Task: estimate the GGA-PBEsol result for monolayer AgBiP2S6 with a CuInP2S6-type structure (uniform polarization reversal at fixed lattice) (remark: not checked against measurements).
Answer: ferroelectric reversal barrier 9.3 meV per 10-atom cell